DFT results

Q: What does r2SCAN give for an O atom (bonded to 2 In and 1 Ga; 3.57 Å from the defect) at interstitial H (charge -1; as a hydroxyl; nearest metals Ga at 2.5 Å, In at 2.8 Å, Zn at 2.8 Å, Zn at 3.2 Å and Ga at 3.3 Å) in amorphous In-Ga-Zn-O (In:Ga:Zn = 3:1:2) (remark: not checked against measurements; a learned potential made the glass; it may ionize in a larger cell; metals trap two of the electrons, and in HSE06 such forms are almost never as stable as charge +1; without the cell's charged background, about 0.2 eV higher per unit of positive charge; with the core hole its sign may differ)?
A: The O 1s BE shift (initial state only) vs. mean O BE of the defect-free film is 0.14 eV and the initial-state O 1s core-level shift (CLS) from the same atom's binding energy in the pristine structure is 0.21 eV.